Q: What does DFT (r2SCAN) give for Fe diffusing interstitially in hafnon (HfSiO$_4$) (path: the lowest for long-range travel along one line, charge +3) (remark: the supercell may bias an open shell's anisotropy; not checked against measurements)?
A: The biaxial strain sensitivity of the activation energy for migration, (001) plane, tension positive is -49 meV/% and the strain sensitivity of the diffusion (migration) barrier, ∂E$_m$/∂ε, uniaxial stress along [100], tension positive is -23 meV/%.

Q: What does DFT (r2SCAN) give for Mn diffusing interstitially in rutile SnO$_2$ (P4$_2$/mnm) (path: the lowest for long-range travel along one line, charge +2) (remark: the supercell may bias an open shell's anisotropy; not checked against measurements)?
A: The biaxial strain sensitivity of the activation energy for migration, (001) plane, tension positive is 2 meV/% and the strain sensitivity of the diffusion (migration) barrier, ∂E$_m$/∂ε, uniaxial stress along [100], tension positive is 0 meV/%.

Task: estimate the DD-r2SCAN result for Mo diffusing interstitially in wurtzite GaN (path: the lowest for long-range travel within one plane, charge +3) (remark: a change of spin could lower the barrier; the supercell may bias an open shell's anisotropy; a doubtful electronic state; not checked against measurements).
Answer: biaxial strain sensitivity of the activation energy for migration, (001) plane, tension positive -8 meV/%, lowest (signed) strain coefficient of the migration energy among orientations, under uniaxial tension along [100] -11 meV/% and upper limit over orientations of the slope of hopping barrier versus tensile strain, uniaxial loading along [100] 2 meV/%